Simulation summary

DFT (r2SCAN) gives Ba2Th3Sn3C (0001) (P6_3/mcm) (another cut) a surface formation energy of 0.74 J/m^2. HSE06 with spin-orbit coupling predicts that orthorhombic lanthanum indate has a calculated bandgap energy of 4.27 eV.